{"compound": "Ti5Re4 intermetallic", "space_group": "P-3m1, #164", "method": "r2SCAN", "formation energy per atom [eV per atom]": -0.4}
{"compound": "K2B4C5N3", "space_group": "Amm2, #38", "method": "r²SCAN+rVV10", "formation energy per atom [eV per atom]": -0.6}
{"compound": "GeSeS", "space_group": "Pmmn, #59", "method": "r2SCAN", "formation energy per atom [eV per atom]": -0.3}
{"compound": "magnesium vanadium nitride MgVN2", "space_group": "P2/c, #13", "method": "r2SCAN", "formation energy per atom [eV per atom]": -1.2}
{"compound": "sodium cobalt oxide NaCo2O4", "space_group": "P2_1/m, #11", "method": "r²SCAN+U+rVV10", "formation energy per atom [eV per atom]": -1.3}
{"compound": "actinium iridium nitride Ac2IrN3", "space_group": "Immm, #71", "method": "r²SCAN+rVV10", "formation energy per atom [eV per atom]": -1.1}
{"compound": "zirconium ruthenium boride ZrRuB", "space_group": "Pmma, #51", "method": "r2SCAN", "formation energy per atom [eV per atom]": -0.8}
{"compound": "Ti7Al13 intermetallic", "space_group": "Pmmm, #47", "method": "r2SCAN", "formation energy per atom [eV per atom]": -0.4}
{"compound": "BiTcO5", "space_group": "P-1", "method": "r²SCAN+rVV10", "formation energy per atom [eV per atom]": -1.5}
{"compound": "W18C18H", "space_group": "P-6m2", "system": "no spin", "method": "r2SCAN", "formation energy per atom [eV per atom]": -0.2}
{"compound": "Zn16Mg2P6Se9", "space_group": "C222, #21", "method": "r²SCAN+rVV10", "formation energy per atom [eV per atom]": -0.6}
{"compound": "Al4Sb3As", "space_group": "I-42m, #121", "method": "r²SCAN+rVV10", "formation energy per atom [eV per atom]": -0.3}
{"compound": "bismuth(III) telluride", "space_group": "Fd-3m, #227", "method": "r²SCAN+rVV10", "formation energy per atom [eV per atom]": 0.1, "experiment": "Bi2Te3 (R-3m): formation enthalpy = -77.4 kJ/mol, or -0.16 eV/atom (298 K)"}
{"compound": "silver copper oxide AgCu6O8", "space_group": "Fm-3m, #225", "method": "r2SCAN", "formation energy per atom [eV per atom]": -0.6}
{"compound": "lithium thallium gallium oxide Li3TlGa2O6", "space_group": "P-31m, #162", "method": "r²SCAN+rVV10", "formation energy per atom [eV per atom]": -1.7}
{"compound": "Pb3O2(OH)2·H2O", "space_group": "P4_2/nmc, #137", "method": "vdW-DF-cx", "formation energy per atom [eV per atom]": -1.1}
{"compound": "TaTeS", "space_group": "P-3m1, #164", "method": "optB86b-vdW", "formation energy per atom [eV per atom]": -0.7}
{"compound": "IrAg12Au7Zn8 intermetallic", "space_group": "R3m, #160", "method": "r2SCAN", "formation energy per atom [eV per atom]": 0.0}
{"compound": "ScNbRu2 intermetallic", "space_group": "F-43m, #216", "method": "r2SCAN", "formation energy per atom [eV per atom]": 0.0}
{"compound": "indium gallium selenide InGaSe3", "space_group": "P3m1, #156", "method": "r²SCAN+rVV10", "formation energy per atom [eV per atom]": -0.7}
{"compound": "Hf3O3N2", "space_group": "Cmcm, #63", "method": "r2SCAN", "formation energy per atom [eV per atom]": -3.0}
{"compound": "tantalum gallium carbide Ta3Ga2C2", "space_group": "P-3m1, #164", "method": "r2SCAN", "formation energy per atom [eV per atom]": -0.5}
{"compound": "yttrium iron oxide YFe2O5", "space_group": "Pbam, #55", "method": "r²SCAN+U", "formation energy per atom [eV per atom]": -2.3}
{"compound": "copper technetium oxide CuTc2O8", "space_group": "P-1, #2", "method": "r²SCAN+U+rVV10", "formation energy per atom [eV per atom]": -1.4}
{"compound": "BaIr4Al5 intermetallic", "space_group": "P4/nmm, #129", "method": "r²SCAN+rVV10", "formation energy per atom [eV per atom]": -0.8}
{"compound": "Y2RuRh intermetallic", "space_group": "Fm-3m, #225", "method": "r2SCAN", "formation energy per atom [eV per atom]": -0.6}
{"compound": "aluminium arsenate", "space_group": "P2/c, #13", "method": "r2SCAN", "formation energy per atom [eV per atom]": -2.1, "experiment": "AlAsO4 (P3121): formation enthalpy = -1431.1 kJ/mol (298.15 K)"}
{"compound": "indium aluminum arsenide In2AlAs3", "space_group": "Cmc2_1, #36", "method": "r²SCAN+rVV10", "formation energy per atom [eV per atom]": -0.4}
{"compound": "tin tantalum oxide Sn2Ta2O7", "space_group": "C2/c, #15", "method": "r²SCAN+rVV10", "formation energy per atom [eV per atom]": -2.5}
{"compound": "SnGa2HgAsP3", "space_group": "Cm, #8", "method": "r²SCAN+rVV10", "formation energy per atom [eV per atom]": -0.2}
{"compound": "Ga23Si2As12P11", "space_group": "P3m1, #156", "method": "HSE06", "formation energy per atom [eV per atom]": -0.4}
{"compound": "thallium scandium oxide TlSc5O8", "space_group": "C2/m, #12", "method": "r2SCAN", "formation energy per atom [eV per atom]": -3.4}